Calculated properties

Calculations on Heusler HfRu2Sn (Fm-3m) with r2SCAN+SOC yield a theoretical band gap of 0.00 eV.
Calculations on WTa2V3C3 (P3m1) with LDA yield a formation enthalpy of -0.47 eV/atom.
Calculations on ordered Mg0.5Cd0.5Se0.5S0.5 (Cc, monoclinic) with LC-ωPBE yield a theoretical band gap of 7.59 eV.
With PBEsol, we obtain for ScCsSSe (R3m, rhombohedral) (remark: doubtful) a reciprocal of the direction-averaged inverse hole effective mass of 0.497 m_e.
Calculations on ordered In0.75Ga0.25As (P-4m2, tetragonal) with PBEsol (remark: without LO-TO splitting) yield an ω_max(Γ) of 241 cm^-1.
Calculations on WTa2Pt (P4/mmm) with PBEsol yield a theoretical band gap of 0.00 eV.
Calculations on Zn3Cd4Se7 (R3m, rhombohedral) with PBEsol yield a K_0 of 56 GPa.
With PET-OMat-S (machine-learned potential), we obtain for MgCu4Sn-type Ni4YMg (remark: without LO-TO splitting) an ω_max(Γ) of 300 cm^-1.
With LAK, we obtain for PtGe (platinum monogermanide) (P3m1, trigonal) (same cell size and shape as SnGe) an electronic density of states near the Fermi level (within about 0.2 eV) of 0.730 states/eV per atom.
Calculations on InAl4NPAs3 (Cm, monoclinic) with r²SCAN yield a reciprocal of the direction-averaged inverse hole effective mass of 0.392 m_e.
With r²SCAN, we obtain for AlZr2 (I4/mcm, tetragonal) (uniaxially strained by +3% along [100]) (remark: without LO-TO splitting) an ω_max(Γ) of 368 cm^-1.
Calculations on GaNiLa2 (R3m, rhombohedral) with MACE-MPA-0 (machine-learned potential) (remark: doubtful: it relaxed to a cell whose proportions differ from the given one's by over 8%) yield an elastic modulus C44 of 19.42 GPa, a Hill-averaged Poisson ratio of 0.306, a longitudinal wave speed c_L in a polycrystal of 3.183 km s⁻¹, a speed of sound (shear waves, polycrystal) of 1.683 km s⁻¹ and a Θ_D (elastic) of 195.4 K.
With PBEsol, we obtain for ZnPt5 (C2/m) an electronic density of states near the Fermi level (within about 0.2 eV) of 1.034 states/eV per atom, a Voigt–Reuss–Hill shear modulus of 73.61 GPa, a Young's modulus (Voigt–Reuss–Hill average) of 201.6 GPa, a Hill-averaged Poisson ratio of 0.370, a longitudinal wave speed c_L in a polycrystal of 4.268 km s⁻¹ and a speed of sound (shear waves, polycrystal) of 1.940 km s⁻¹.
Calculations on Ti2GeN (P63/mmc, hexagonal) with AM05 yield a theoretical band gap of 0.00 eV.
With r2SCAN+rVV10, we obtain for SnCa3Sr3S8 (R-3m, rhombohedral) a formation enthalpy of -2.13 eV/atom.
With PET-OMat-S+D3(BJ) (machine-learned potential), we obtain for In3Ga2Al2As7 (R3m) a volume of 25.2 Å^3/atom.
With WC, we obtain for WMoGe2Si2 (Cm) an electronic density of states near the Fermi level (within about 0.2 eV) of 0.147 states/eV per atom.
With HSE06, we obtain for ordered In0.25Ga0.75P0.25Sb0.5As0.25 (Pmm2, orthorhombic) (uniaxially strained by -1% along [001]) a unit cell dimension a of 4.238 angstrom, a b of 8.431 angstrom, a c-axis lattice parameter of 5.914 angstrom, a mass density of 5.291 g/cc, an average nearest-neighbor distance of 2.512 angstrom and a minimum first-shell coordination distance d_min of P of 2.426 angstrom.
With r²SCAN, we obtain for Sc6InN7 (I4/mmm) (remark: without LO-TO splitting) an ω_max(Γ) of 662 cm^-1.
With HSE06, we obtain for W3Ta3N4 (P4mm, tetragonal) (remark: doubtful: it includes the strain energy of another functional's geometry) a formation enthalpy of -0.69 eV/atom.
With PBEsol+DMFT, we obtain for Mg4Co2Fe (I4/mmm, tetragonal) a maximum long-time d-shell magnetic moment in the paramagnetic phase of 1.971 μB and a largest instantaneous d-shell magnetic moment of 2.217 μB.
Calculations on ordered Mg0.25Zn0.75Se0.75Te0.25 (Pmm2, orthorhombic) with LDA yield a volume of 23.8 Å^3/atom.
Calculations on Nb2SiC (P63/mmc, hexagonal) with r²SCAN yield a volume of 13.9 Å^3/atom.
Calculations on Gd2Si2O7 (C2/m) with HSE06 yield a formation enthalpy of -3.31 eV/atom.
With LDA, we obtain for PtBaSi3 (I4mm, tetragonal) a formation enthalpy of -0.69 eV/atom.
Calculations on GaPdSc (Cmcm, orthorhombic) with SevenNet-0 (machine-learned potential) yield a minimum optical phonon frequency ω_min at the Γ point (imaginary modes negative) of 51.53 cm^-1.
Calculations on TeO3 (tellurium trioxide) (R-3c, rhombohedral) (at a pressure of 6 GPa) with PBEsol (remark: without LO-TO splitting) yield an ω_max(Γ) of 822 cm^-1.
With PBEsol, we obtain for SnCuNiPd (I-4m2, tetragonal) an electronic density of states near the Fermi level (within about 0.2 eV) of 0.440 states/eV per atom, an avg. Fermi velocity v_F of 6.370 10⁵ m/s, a Voigt–Reuss–Hill shear modulus of 48.71 GPa, a Young's modulus (Voigt–Reuss–Hill average) of 133.3 GPa, an elastic modulus C11 of 207.2 GPa and an elastic modulus C12 of 140.1 GPa.
Experiment gives Cu2MgSiS4 (orthorhombic, Pmn21) a band gap of 3.2 eV. Calculations on Cu2MgSiS4 (I-42m, tetragonal) with LDA yield a theoretical band gap of 1.74 eV.
With PBEsol, we obtain for InCu2AgS4 (I-42m, tetragonal) a volume of 20.0 Å^3/atom.
Calculations on Ga3AlP2Sb2 (Cmm2) with GW (G0W0@HSE06) yield a theoretical min. direct gap of 1.089 eV.
With EAM (force field), we obtain for CuTaTi (P4/nmm, tetragonal) (at a pressure of 9 GPa) a volume of 15.1 Å^3/atom.